Computed values

## Sr2PdPtSb2 in Pc, no. 7, constrained to the Sr2PdPtAs2 lattice
SOGGA results
calculated band gap E_g: 0.00 eV

## Al4AsSb3 in Amm2, no. 38, under 3 GPa
TASK results
calculated band gap E_g: 1.62 eV

## perovskite KZnF3 in Pm-3m
HSE06 results
calculated band gap E_g: 6.28 eV

## MgZn2S3 in P3m1, no. 156, (0001) biaxial strain, ε = -0.5%
optPBE-vdW results
calculated band gap E_g: 2.24 eV

## GeFBr in C2/m, no. 12
LDA results
calculated band gap E_g: 2.29 eV

## ScCuTe2 in P-421m
SCAN0 results
calculated band gap E_g: 1.71 eV

## BaSrF2 in R-3m, +3% biaxial strain in the (0001) plane
BLYP results
calculated band gap E_g: 0.00 eV

## YScIn2N4 in P2/m
TM results
calculated band gap E_g: 1.81 eV